First-principles data

CCSD(T) at the basis limit run on pathway for Al(SH) insertion into the H3Si-GeH3 bond finished: insertion barrier = 91.33 kJ/mol, reaction energy = -104.37 kJ/mol, singlet-triplet gap of the attacker = 232.27 kJ/mol
CCSD(T) at the basis limit run on the insertion of SiH(OH) into H3Si-SnH3 finished: insertion barrier = 17.69 kJ/mol, reaction energy = -167.65 kJ/mol, singlet-triplet gap of the attacker = 169.08 kJ/mol